sodium gadolinium selenide NaGd2Se3 (C2/m, #12); r²SCAN; volumetric mass density: 6.31 g/cm^3; energy relative to competing phases: 7 meV per atom; cohesive energy: 4.76 eV atom⁻¹; density of states at the Fermi level: 0.32 per eV per atom
HfGeS (P4/nmm, #129); r2SCAN+rVV10; volumetric mass density: 9.11 g/cm^3; energy relative to competing phases: -63 meV per atom; cohesive energy: 5.84 eV atom⁻¹; density of states at the Fermi level: 0.13 per eV per atom [lab value: density = 9.09 g/cm³ (tetragonal, X-ray density)]
Mn3Sn2 (Pnma); r²SCAN; volumetric mass density: 7.19 g/cm^3; energy relative to competing phases: -15 meV per atom; cohesive energy: 3.29 eV atom⁻¹; density of states at the Fermi level: 0.60 per eV per atom
zinc chromium telluride ZnCr2Te4 (Fd-3m, #227); r²SCAN; volumetric mass density: 6.09 g/cm^3; energy relative to competing phases: -4 meV per atom; cohesive energy: 3.00 eV atom⁻¹; density of states at the Fermi level: 0.02 per eV per atom
Al8SbP7 (F-43m, #216); r²SCAN; volumetric mass density: 2.67 g/cm^3; energy relative to competing phases: 42 meV per atom; cohesive energy: 4.08 eV atom⁻¹
beta-germanium telluride; r2SCAN+rVV10; volumetric mass density: 6.33 g/cm^3; cohesive energy: 3.30 eV atom⁻¹ [lab value: density = 6.14 g/cm³ (halite); GeTe (R3m): cohesive energy = 589 kJ/mol (heats of formation)]
indium bismuthide (Fm-3m, #225); r2SCAN+rVV10; volumetric mass density: 8.94 g/cm^3; energy relative to competing phases: 60 meV per atom; cohesive energy: 2.58 eV atom⁻¹; density of states at the Fermi level: 0.61 per eV per atom
Y8C3N (R-3m); rev-vdW-DF2; volumetric mass density: 4.79 g/cm^3
cadmium metagermanate (C2/c, #15); r2SCAN+rVV10; volumetric mass density: 6.03 g/cm^3; energy relative to competing phases: 14 meV per atom; cohesive energy: 4.47 eV atom⁻¹ [lab value: density = 5.7 g/cm³ (diopside type, direct density measurement)]
intermetallic BaLa2Ru (R-3m, #166); r²SCAN; volumetric mass density: 5.38 g/cm^3; energy relative to competing phases: 85 meV per atom; cohesive energy: 4.20 eV atom⁻¹; density of states at the Fermi level: 0.56 per eV per atom
lithium aluminum tin sulfide LiAlSnS4 (Imma, #74); rev-vdW-DF2; volumetric mass density: 3.37 g/cm^3; energy relative to competing phases: 3 meV per atom
Zr4CuAs (I422); r²SCAN; volumetric mass density: 7.16 g/cm^3; energy relative to competing phases: 0 meV per atom; cohesive energy: 5.53 eV atom⁻¹; density of states at the Fermi level: 0.93 per eV per atom